Calculated properties

PBEsol predicts that NbCr4Al3 (P4/mmm) has a density of 5.722 g/cm³, a mean distance to the nearest neighbour of 2.619 Å, a lattice constant a of 3.056 Å, a lattice constant c of 11.87 Å and a mean distance from the Nb site to its 14 nearest neighbours of 2.791 Å.